First-principles data

Within r²SCAN, Lu2NbO8Ta (C2) (m/n superlattice, m = 1, n = 1) is found to have a formation enthalpy of -3.48 eV/atom.
Within GGA-PBEsol, NOTi2 (P-62m) (m/n superlattice, m = 2, n = 2) is found to have a formation enthalpy of -2.14 eV/atom.
Within PET-OMat-S (machine-learned potential), BiCs2SbTe4 (Pm) (m/n superlattice, m = 2, n = 2) is found to have a formation enthalpy of -0.58 eV/atom.
Within r²SCAN, Cu4Ge2S3Se3 (Pmm2) (m/n superlattice, m = 1, n = 1) is found to have a density of states within about 0.4 eV of the Fermi energy of 0.154 states/eV per atom.